First-principles data

With HISS, we obtain for interstitial Si near the interface of SiO2 on Si(001) (model 3) (2.3 Å into the amorphous SiO2 from interface 1, bonded to 2 O + 2 Si at charge +2, bonded to 3 Si at charge -2, Fermi level at the VBM of Si, against Si) (remark: one site in one model; its depth differs with its charge; not checked against measurements) a defect formation energy in charge state -1 of 3.36 eV and a defect formation energy in charge state -2 of 6.00 eV. With r²SCAN, we obtain for an H atom (neighbours Zn at 1.69 Å (which has 3 O), Zn at 1.69 Å (3 O); nearest O at 2.63 and 2.71 Å) at an O vacancy holding one H (charge +1; as H on metal; the missing O was bonded to 1 Ga and 3 Zn; nearest metals Zn at 1.8 Å, Zn at 1.8 Å, Zn at 2.7 Å, Zn at 2.9 Å and Ga at 2.9 Å) in amorphous InGaZnO_x (In/Ga/Zn molar ratio 1/3/6) (remark: such values missed their lab check, which had only other elements; a learned potential made the glass; includes a lasting rearrangement of the glass) a ²H quadrupole coupling constant C_Q of 0.053 MHz and a quadrupole asymmetry parameter η of 0.59. Calculations on the point defect Re_C in 4H-CSi (4H polytype, quasi-cubic (k) C site, charge +3, Re relaxed off the site) with r²SCAN yield an off-center displacement of Re of 0.96 Å. Calculations on pyridine adsorbed on AlN(10-10), with one F on each top Al and one H on each top N (coverage 1.08 per nm², intact) with r²SCAN+rVV10 (remark: not checked against measurements) yield an adsorption energy, negative when adsorption is favourable of -0.68 eV. With PBEsol ΔSCF on r²SCAN+rVV10 geometries, we obtain for a Cl atom (bonded to O of the surface) of reacted Cl2 (split into Cl (on O) and Cl (on Ga)) on β-Ga2O3 (010) surface without adsorbates (coverage 0.73 per nm²) (remark: not checked against measurements; the surface is metastable, as it has a lower form; other products may be lower; less sure, as electrons probably drifted into a level that the hole pulls down) a Cl 2p3/2 core-level shift with respect to Cl bound to another Cl in gaseous Cl2 of -0.79 eV. With r²SCAN+rVV10, we obtain for a surface O atom (bonded to 3 La, and to In of the adsorbate; 0.8 Å below the adsorbate-free surface's top heavy atom) beside the adsorbed product of the step O-H* + InMe3 → O-InMe2* + CH4 on La2O3(0001) (hexagonal, hydroxylated, 10.0 OH/nm²) (coverage 0.83 per nm²) (remark: one of several forms of this termination; the surface is metastable, as it has a lower form; the product may have lower forms) a shortest O–La bond length of 2.43 Å, a largest bond length d(O–La) of 2.50 Å and an O–In bond length to the adsorbate of 2.11 Å. With optB86b-vdW on r²SCAN geometries, we obtain for dissolved Co in Pd2Si (space group P-62m) (rich limits set by the pure elements or spontaneous vacancies, ignoring other compounds) (remark: not checked against measurements; this route is in doubt) an equilibrium activation energy for diffusion by the interstitial mechanism, relative to its most stable site (Pd-rich limit) of 2.23 eV and an equilibrium activation energy for diffusion by the interstitial mechanism, relative to its most stable site (Si-rich limit) of 3.17 eV. With r²SCAN+rVV10, we obtain for the Fe_4 cluster on a 1T-PtSe2 monolayer (remark: this method missed its lab check; reactions weren't searched for, so a lower one may exist) an energy of the surface-bond-breaking configuration relative to the lowest-energy intact configuration of -5.29 eV.